Within PBE, Na2ZnO2 in Ibam (remark: without LO-TO splitting) is found to have a highest optical phonon frequency at Γ of 486 cm-1.